According to r2SCAN, C trapped at a vacancy of Al in Ni2Al3 (P-3m1) (the lowest of the inequivalent Al sites, C next to 4 Ni and 1 Al) has a shortest C-Ni interatomic distance of 1.97 Å, a shortest C-Al interatomic distance of 2.56 Å and a distance from C to the nearest ideal Al lattice site (vacant) of 0.41 Å.
According to RPBE//rev-vdW-DF2, Mo(CH2CHCH2)(CO)(ads) → Mo(CO)(ads) + CH2CHCH2(ads) on Mo(110) has an energy barrier for the surface reaction from the adsorbed initial state of 0.76 eV.